Ag substituting for Si at the coincidence interface of Si-terminated CoSi2(111) with β-Si3N4(0001), one solute atom per 0.49 nm², matched at 4:1 surface cells, rotated by 0°, Si3N4 strained by -1.2% and -1.2% / DFT-r2SCAN (remark: this method missed its lab check; an idealized interface, with no sites tried inside the Si3N4; depends on the coverage, as the cell is narrow; the fracture surfaces are metastable) / Rice-Wang change in cleavage work per impurity atom (negative when embrittling), impurity left on the CoSi<sub>2</sub> side of the cleaved interface: -0.69 eV / solute effect on work of separation, ΔW<sub>sep</sub> per unit area, solute on the CoSi<sub>2</sub> cleavage surface: -0.23 J m-2
bixbyite In<sub>2</sub>O<sub>3</sub>, Re-on-In substitution (Re<sub>In</sub>), 6-coordinate In site, mean In–O bond length 2.19 Å, spin-only moments 0 μB (charge +4) and 1 μB (charge +3) / DD-r2SCAN (remark: such values missed their lab check) / vertical photoluminescence energy for electron capture at charge +4: 1.69 eV / optical ionization energy (vertical) for electron detrapping from charge +3: 3.37 eV